First-principles data

wurtzite GaN (P63mc), Mn on Ga's site next to S on N's site, charge 0, spin 5/2, about Cs symmetry, nucleus: Ga with 4 N at 1.91 to 1.96 Å, 3.02 Å from the atom with the most spin, mean of 2 alike
functional: PBEsol on HSE06 geometries
remark: the isotropic part lacks core polarization
gallium-69 contact hyperfine constant: 8.71 MHz
axial hyperfine coupling constant b of ⁶⁹Ga (with A∥ = a + 2b): 0.65 MHz